Simulation summary

r2SCAN+rVV10//rev-vdW-DF2 predicts that the SiH2Cl2/W(110) adsorption system (remark: the same calculation in rev-vdW-DF2 missed its lab check; some starts fell apart, so it may be short-lived) has an adsorption energy E_ads (negative = bound) of -3.16 eV and a formation energy w.r.t. HCl(g) + SiH4(g) + H2(g) of -4.83 eV.

r2SCAN+rVV10 gives O atom adsorbed on bare TiC(100) (at an adsorbate coverage of 0.82 per square nanometre) (remark: this method missed its lab check) an adsorption energy (negative if bound) of -5.34 eV and an adsorption energy E_ads, with ½ E(O2) as the adsorbate reference of -2.51 eV.

rev-vdW-DF2 predicts that MoCp2Cl2 adsorbed on Mo(110) (remark: this method missed its lab check; some starts fell apart, so it may be short-lived) has an adsorption energy E_ads (negative = bound) of -3.28 eV and an E_f (vs. Mo(s), CH4(g), HCl(g), H2(g)) of 7.52 eV.

ωB97M-V//r2SCAN+rVV10 predicts that clean anatase TiO2(101) with adsorbed TiF4 (undissociated, 0.86 molecules/nm²) (remark: not checked against measurements) has an adsorption energy (negative if bound) of -1.47 eV.

optB88-vdW//rev-vdW-DF2 predicts that CF2O adsorbed on Rh(211) (remark: the same calculation in rev-vdW-DF2 missed its lab check; some starts fell apart, so it may be short-lived) has an adsorption energy E_ads (negative = bound) of -0.91 eV and an E_f (vs. H2O(g), CH4(g), HF(g), H2(g)) of 1.77 eV.

optB88-vdW//rev-vdW-DF2 gives HN(CH3)2 adsorbed on Si-terminated NbSi2(10-12) (remark: the same calculation in rev-vdW-DF2 missed its lab check) an adsorption energy E_ads (negative = bound) of -1.19 eV and a formation energy w.r.t. CH4(g) + NH3(g) + H2(g) of 0.69 eV.

RPBE-D3//r2SCAN+rVV10 predicts that AlCl3/Ge(100)-(2×1)-H (one H bonded to each dimer atom) (undissociated, 0.78 molecules/nm²) (remark: not checked against measurements; counts from the monomer, though the vapour can be largely dimers) has an adsorption energy (negative if bound) of -0.80 eV.

HSE06-D3//r2SCAN+rVV10 predicts that HF adsorbed on a free monolayer of MoS2 (coverage 0.72 per nm², intact) (remark: not checked against measurements) has an adsorption energy (negative if bound) of -0.16 eV.

rev-vdW-DF2//r2SCAN+rVV10 gives B2H6/fluorinated m-HfO2(-111) (18.3 F nm⁻²) (undissociated, 0.76 molecules/nm²) (remark: not checked against measurements; the surface is metastable, as it has a lower form) an adsorption energy (negative if bound) of -0.29 eV.

RPBE-D3//r2SCAN+rVV10 predicts that benzaldehyde adsorbed on bare Cu2O(111) (undissociated, 0.81 molecules/nm²) has an adsorption energy (negative if bound) of -1.31 eV.

optB88-vdW//rev-vdW-DF2 gives C2H6 adsorbed on the Si-terminated TiSi(210) surface (b < c < a) (remark: the same calculation in rev-vdW-DF2 missed its lab check) an adsorption energy E_ads (negative = bound) of -0.40 eV and a formation energy relative to CH4(g) and H2(g) of 0.32 eV.

HSE06-D3//r2SCAN+rVV10 predicts that SiH2Cl2 on clean β-Ga2O3(010) (undissociated, 0.73 molecules/nm²) (remark: not checked against measurements; the surface is metastable, as it has a lower form; at best metastable, as a reacted form is lower in r2SCAN+rVV10) has an adsorption energy (negative if bound) of -2.17 eV.

rev-vdW-DF2 predicts that Si(OH)(OtBu)3 adsorbed on bare Cu(111) (coverage 0.67 per nm², intact) (remark: the same calculation in r2SCAN+rVV10 missed its lab check) has an adsorption energy (negative if bound) of -0.98 eV.

ωB97M-V//r2SCAN+rVV10 gives CH2 adsorbed on Si(100)-(2×1), with one H on each dimer atom (coverage 0.85 per nm², intact) (remark: not checked against measurements; at best metastable, as a reacted form is lower in r2SCAN+rVV10; a bond of the surface opens) an adsorption energy (negative if bound) of -1.42 eV.

RPBE//rev-vdW-DF2 predicts that CH3 on Al/Ir-terminated IrAl(110) (remark: the same calculation in rev-vdW-DF2 missed its lab check) has an adsorption energy E_ads (negative = bound) of -1.58 eV and a formation energy relative to CH4(g) and H2(g) of 0.80 eV.

ωB97M-V//r2SCAN+rVV10 gives SiH2(NMe2)2 adsorbed on amorphous Al2O3 with 7.2 OH per nm² (undissociated, 0.90 molecules/nm²) (remark: not checked against measurements; one small patch, and a learned potential made the glass; the surface is metastable, as it has a lower form) an adsorption energy (negative if bound) of -1.51 eV.